First-principles data

When a neutral vacant Ba site in tetragonal Ba2AuTe2F2 (#115) (28-atom supercell, referenced to the pure elements) is calculated with DFT (LDA) (remark: doubtful: it includes the strain energy of another functional's geometry), the defect formation energy is 6.4 eV. When a neutral Ca antisite on the Mn site in orthorhombic Ca2MnWN4 (calcium manganese tungsten nitride) (#31) (32-atom supercell, referenced to the pure elements) is calculated with DFT (r2SCAN), the defect formation energy is -1.6 eV. We ran r2SCAN+SOC on a neutral Ag antisite on the Au site (next to 3 Ag, 7 Au and 2 Pt) in orthorhombic intermetallic PtAu4Ag (#36) (36-atom supercell, referenced to the pure elements) (remark: doubtful: it includes the strain energy of another functional's geometry) and found that its defect formation energy is -0.1 eV. When a neutral vacant Pd site in tetragonal CaPdAlSi2 (calcium palladium aluminum silicide) (#119) (45-atom supercell, referenced to the pure elements) is calculated with r2SCAN+SOC (remark: doubtful: it includes the strain energy of another functional's geometry), the defect formation energy is 2.3 eV.